Simulation summary

compound & symmetry & system & theory & remark & result \\
\hline
TiNi₄ & No. 87 & - & MACE-MPA-0 (machine-learned potential) & - & formation energy from the elements -0.31 eV atom⁻¹ \\
MgCuPtAl & No. 216 & - & PET-OMat-S (machine-learned potential) & - & incompressibility 124 GPa \\
Co₄Cu₅ & No. 139 & keeping the Co₄Pt₅ lattice & DFT-PBEsol & - & density of states within about 0.2 eV of the Fermi energy 1.000 states/eV per atom; spin polarisation in the vicinity of the Fermi level -69.04 %; highest spin magnetic moment among all atomic sites 1.830 Bohr magnetons \\
Si2N2O & Cmc21 & +3% biaxial strain in the (001) plane & mBEEF & - & energy difference ΔE with respect to the unstrained lattice 25.96 meV per atom; ⟨σ∥⟩ (tension positive) 12.11 GPa \\
La₂Cd₄Zn₂GaSn & No. 21 & - & HSE03 & without LO-TO splitting & highest optical phonon frequency at Γ 192 cm^-1 \\
ZnN₂F₂ & No. 12 & - & PBEsol+D3 & doubtful: the cell isn't fully relaxed & mean atomic volume 13.1 Å³/atom \\
VFe & P21/m & - & CHGNet 0.3.0 (machine-learned potential) & not the ground state; doubtful: the cells may differ in a second way, such as a distortion that only some of them made, so their differences needn't come from the stated change; without LO-TO splitting & highest optical phonon frequency at Γ 239 cm^-1 \\
AgAl₃As₂Te₂ & No. 115 & - & DFT-r2SCAN & - & CBM effective mass 0.39 m0 \\
Al2ZrO5 & Cmcm & - & r²SCAN+D3(BJ) & - & mean high-frequency relative permittivity 3.441; directionally averaged long-wavelength refractive index 1.855 \\
AlGa₃N₃As & No. 8 & keeping the AlGa₃N₃P lattice & DFT-HSE06 & - & density of states within about 0.2 eV of the Fermi energy 0.028 states/eV per atom \\
CaH₄S₂Br₂ & No. 12 & - & vdW-DF-cx & - & mean atomic volume 20.3 Å³/atom \\
La3Zn2 & I4/mmm & - & DFT-PBEsol & - & incompressibility 37 GPa \\